First-principles data

CaAcMo2O8 in I-4 / r²SCAN+U / electron effective mass 2.50 m_e
EuGaTeO$_{6}$ in P312 / r²SCAN / electron effective mass 10.00 m_e
KCoTiS$_{3}$ in P2$_{1}$/m / r²SCAN / electron effective mass 1.10 m_e
AcPuN2Br in P21/m / r²SCAN / electron effective mass 14.00 m_e
Na$_{7}$Al$_{3}$O$_{8}$ in P-1 / r²SCAN / electron effective mass 0.44 m_e
RuOF$_{2}$ in P2$_{1}$ / r²SCAN / electron effective mass 2.30 m_e
TlIO$_{2}$Cl$_{2}$ in Cmcm / r²SCAN+rVV10 / electron effective mass 0.38 m_e
BiFeO3 in R-3 / r²SCAN+U / electron effective mass 4.10 m_e
Y2ReO5 in I4/m / r²SCAN / electron effective mass 1.10 m_e
Rb$_{2}$LuScS$_{4}$ in P-3m1 / r²SCAN+rVV10 / electron effective mass 0.89 m_e
NbAsPCl13 in Cmc21 / r²SCAN+rVV10 / electron effective mass 43.00 m_e
C$_{9}$H$_{20}$Br$_{4}$ClN in I-4 / r²SCAN+rVV10 / electron effective mass 1.10 m_e